Simulation summary

vacancy-ordered double perovskite Rb2TiCl6 (Fm-3m), (111) surface, 11.8 Å film / SCAN (remark: doubtful: it includes the strain energy of another functional's geometry) / specific surface energy 0.09 J/m2
fcc Co (111) surface, slab thickness = 14.2 Å / MEAM (force field) / specific surface energy 2.09 J/m2; vs experiment: Co (Fm-3m): mean surface energy 2.282 J/m² (high temperature, near melting point)